Calculated properties

ordered In0.25Ga0.25Al0.5N [Pmn21] by r2SCAN+rVV10 -> incompressibility 191 GPa